[r2SCAN] Ti2AlC MAX phase (P63/mmc), iridium at the aluminum position (Ir_Al), 1 in 8: unit-cell edge length a = 3.039 Å, c-axis length = 13.69 Å, average of the 12 shortest interatomic distances from the doping site = 2.929 Å, relative change in mean atomic volume = -1.250 %